MACE-MPA-0 (machine-learned potential) run on K3ClI2 (P-3m1) finished: shear modulus (VRH average) = 6.77 GPa, Hill-averaged Young's modulus = 17.30 GPa, elastic constant C11 = 21.41 GPa, elastic constant C12 = 8.28 GPa, elastic constant C13 = 9.46 GPa, elastic constant C33 = 19.09 GPa